Relaxed structures from a DFT study of the gas-phase ligand exchange Mo((CH3)3CN)2Cl2 + SiH3N(CH3)2 → Mo((CH3)3CN)2(N(CH3)2)Cl + SiH3Cl

They can include metastable forms and fragments. Learned potentials proposed many of the starting structures.

A free molecule (10 C, 1 Cl, 24 H, 1 Mo and 3 N atoms, singlet), relaxed in ωB97X-D3(BJ):
39
pbc="F F F"
Mo -0.64 -1.272 0.286
C 0.324 1.64 2.436
H 0.875 2.394 3.02
H -0.035 2.111 1.51
H -0.55 1.313 3.019
C 1.227 0.442 2.114
C 1.73 -0.209 3.41
H 2.362 -1.081 3.182
H 2.323 0.509 4
H 0.881 -0.55 4.021
C 2.408 0.87 1.233
H 2.047 1.31 0.291
H 3.029 1.616 1.755
H 3.038 0.001 0.988
N 0.463 -0.551 1.39
C -2.377 0.796 -2.755
H -3.267 0.172 -2.583
H -1.688 0.244 -3.414
H -2.688 1.718 -3.272
C -1.693 1.127 -1.421
C -0.422 1.951 -1.664
H 0.289 1.385 -2.285
H 0.069 2.194 -0.711
H -0.666 2.894 -2.18
C -2.661 1.875 -0.494
H -2.982 2.823 -0.955
H -3.552 1.26 -0.297
H -2.178 2.097 0.469
N -1.331 -0.122 -0.788
C 0.088 -2.757 -2.195
H 0.026 -3.842 -2.394
H 0.886 -2.336 -2.837
H -0.868 -2.3 -2.481
N 0.37 -2.515 -0.789
C 1.625 -3.108 -0.358
H 1.602 -4.204 -0.5
H 1.803 -2.903 0.705
H 2.474 -2.706 -0.944
Cl -2.343 -2.285 1.488

The reactants' complex (10 C, 2 Cl, 27 H, 1 Mo, 3 N and 1 Si atoms, singlet), relaxed in ωB97X-D3(BJ):
44
pbc="F F F"
Mo -0.191 -0.684 -0.306
C -1.309 3.277 -0.538
H -1.086 4.314 -0.241
H -2.329 3.03 -0.206
H -1.275 3.214 -1.636
C -0.294 2.309 0.086
C -0.37 2.359 1.617
H -1.381 2.091 1.96
H 0.34 1.645 2.058
H -0.13 3.371 1.981
C 1.122 2.617 -0.41
H 1.172 2.535 -1.506
H 1.418 3.636 -0.116
H 1.84 1.904 0.019
N -0.665 0.965 -0.336
C 2.727 -0.064 2.332
H 3.673 -0.27 2.858
H 1.896 -0.213 3.038
H 2.731 0.989 2.014
C 2.578 -0.999 1.126
C 3.676 -0.744 0.083
H 3.672 0.308 -0.238
H 3.515 -1.374 -0.804
H 4.662 -0.977 0.514
C 2.581 -2.467 1.575
H 3.525 -2.711 2.087
H 2.471 -3.131 0.703
H 1.744 -2.657 2.263
N 1.318 -0.737 0.477
Cl 0.697 -1.301 -2.4
Cl -1.28 -1.748 1.505
C -2.464 -0.511 -2.552
H -3.388 -0.812 -3.073
H -2.536 0.548 -2.27
H -1.608 -0.634 -3.227
N -2.26 -1.329 -1.329
C -2.267 -2.767 -1.68
H -1.484 -2.965 -2.424
H -2.069 -3.363 -0.779
H -3.243 -3.071 -2.102
Si -3.617 -0.972 -0.204
H -4.775 -0.697 -1.106
H -3.357 0.243 0.588
H -3.981 -2.157 0.596
